Computed values

r2SCAN+D3(BJ) predicts that a neutral S vacancy (VS) (next to 1 W and 2 Zr) in orthorhombic ordered ZrW0.5Mo0.5S4 (Pmm2) (24-atom cell, from the pure elements) has a formation energy of 2.6 eV.

optPBE-vdW predicts that a neutral Ca vacancy (VCa) in tetragonal Ca2AgCu4As3 (P-4m2) (30-atom cell, from the pure elements) (remark: doubtful: it includes the strain energy of another functional's geometry) has a formation energy of 3.0 eV.

r2SCAN predicts that a neutral Al vacancy (VAl) in monoclinic ordered In0.75Al0.25Sb (Pm) (32-atom cell, from the pure elements) has a formation energy of 2.7 eV.

r2SCAN gives a neutral C self-interstitial (C_{i}) in monoclinic ZrNb4CrC6 (P2/m) (24-atom cell, from the pure elements) (remark: not the ground state) a formation energy of 3.1 eV.

HSE06 gives a neutral Sb vacancy (VSb) (site 1 of 2) in tetragonal Sr8Sb5S (I-4) (28-atom cell, from the pure elements) (remark: doubtful: it includes the strain energy of another functional's geometry) a formation energy of 1.1 eV.

LDA predicts that a neutral In vacancy (site 2 of 3) in In3Ga4AlAs8 (Amm2) (32-atom cell, from the pure elements) (remark: doubtful: it includes the strain energy of another functional's geometry) has a formation energy of 3.3 eV.

rVV10 gives neutral S on the Pt site (SPt) (site 4 of 4) in triclinic ordered PtS0.25Se1.25Te0.5 (P1) (24-atom cell, from the pure elements) a formation energy of 1.8 eV.

PET-OMat-S (machine-learned potential) predicts that a neutral Al vacancy (next to 4 Al, 9 Co and 1 Cu) in Co3CuAl2 (P4mm) (24-atom cell, from the pure elements) has a formation energy of 3.0 eV.

PET-OMAD-S (machine-learned potential) predicts that a neutral C vacancy (VC) in rhombohedral Ti2CGe (R-3m) (28-atom cell, from the pure elements) has a formation energy of 3.1 eV.

PBEsol predicts that neutral Sc on the Bi site (ScBi) in orthorhombic Sc5Si2Bi (Fmmm) (32-atom cell, from the pure elements) has a formation energy of 3.2 eV.

r2SCAN predicts that a neutral Sb vacancy (VSb) in tetragonal AuSn3Sb2 (I4/mmm) (30-atom cell, from the pure elements) has a formation energy of 0.5 eV.

HSE06 predicts that a neutral Ge vacancy (VGe) (next to 2 Ge, 3 Si and 5 W) in monoclinic ordered W0.8Mo0.2GeSi (Cm) (30-atom cell, from the pure elements) (remark: doubtful: it includes the strain energy of another functional's geometry) has a formation energy of 2.3 eV.

r2SCAN predicts that neutral Al on the Hf site (AlHf) (site 2 of 5) in tetragonal MgHf12Al3 (P4/mmm) (32-atom cell, from the pure elements) has a formation energy of -0.4 eV.

PBEsol gives a neutral Ru vacancy (VRu) (site 1 of 3) in tetragonal Ti3Ta2NbRu6 (I4mm) (24-atom cell, from the pure elements) a formation energy of 1.8 eV.

LDA gives a neutral interstitial N atom (N_{i}) in tetragonal CaNiRuGe2 (I-4m2) (25-atom cell, from the pure elements) (remark: doubtful: it includes the strain energy of another functional's geometry) a formation energy of -0.1 eV.

PBEsol predicts that a neutral B vacancy (site 3 of 6) in B3N2As (P3m1) (48-atom cell, from the pure elements) has a formation energy of -3.5 eV.